First-principles data

Ra2FeSbO6 (Fm-3m) was studied in r2SCAN+U, where its average electron effective mass equals 1.00 mₑ.
Within r2SCAN meta-GGA, Ga3 O7 V1 (No. 160) is found to have an average electron effective mass of 8.20 mₑ.
Within r2SCAN meta-GGA, Ag2 Dy1 Se4 Tm1 (No. 35) is found to have an average electron effective mass of 0.48 mₑ.
(C6H10O4N2)Cl2 (No. 2) was studied in r2SCAN+rVV10, where its average electron effective mass equals 3.00 mₑ.
Within r2SCAN meta-GGA, ordered Sr2MgW0.2Mo0.8O6 (No. 2) is found to have an average electron effective mass of 2.20 mₑ.
Within r2SCAN meta-GGA, CaCuV2O7 (P2/c) is found to have an average electron effective mass of 16.00 mₑ.
O24 P6 Ti3 W1 (No. 146) was studied in r2SCAN meta-GGA, where its average electron effective mass equals 18.00 mₑ.
Within r2SCAN+U, Co1 Li3 Na1 O6 Te1 (No. 5) is found to have an average electron effective mass of 0.71 mₑ.
Within r2SCAN+rVV10, C22H18Cl2N2Pd (No. 2) is found to have an average electron effective mass of 14.00 mₑ.
Within r2SCAN meta-GGA, calcium diamide (No. 14) is found to have an average electron effective mass of 0.48 mₑ.
Within r2SCAN meta-GGA, In2SnTeO8 (Cmmm) is found to have an average electron effective mass of 0.23 mₑ.
Sr2NpVO6 (P21/c) was studied in r2SCAN meta-GGA, where its average electron effective mass equals 5.80 mₑ.
Within r2SCAN+rVV10, Au3TaSe4 (P-43m) is found to have an average electron effective mass of 0.21 mₑ.
Within r2SCAN+U, Cl6 Cr1 Mg1 Na1 (No. 163) is found to have an average electron effective mass of 21.00 mₑ.
S5 Tl5 U1 (No. 12) was studied in r2SCAN+rVV10, where its average electron effective mass equals 3.70 mₑ.
Within r2SCAN meta-GGA, Ca1 O6 Sn1 Te1 (No. 149) is found to have an average electron effective mass of 0.44 mₑ.
F6 Pu1 Zn1 (No. 225) was studied in r2SCAN meta-GGA, where its average electron effective mass equals 8.20 mₑ.
Within r2SCAN+rVV10, KTaSBr4 (C2) is found to have an average electron effective mass of 1.40 mₑ.
Within r2SCAN+rVV10, Br6 Cd1 Te1 (No. 12) is found to have an average electron effective mass of 1.40 mₑ.
Within r2SCAN meta-GGA, RbTlMgF4 (I4mm) is found to have an average electron effective mass of 0.65 mₑ.
Ba1 Fe1 O4 Rb2 (No. 82) was studied in r2SCAN+U, where its average electron effective mass equals 5.20 mₑ.
Ho-211 (BaHo2CuO5) was studied in r2SCAN meta-GGA, where its average electron effective mass equals 14.00 mₑ.
Within r2SCAN meta-GGA, rock-salt gallium mononitride (No. 225) is found to have an average electron effective mass of 0.24 mₑ. As measured, GaN (wurtzite, P63mc) has an electron mass of 0.2 m_e (at band edge).
In1 Mg2 N4 Ta1 (No. 121) was studied in r2SCAN meta-GGA, where its average electron effective mass equals 0.73 mₑ.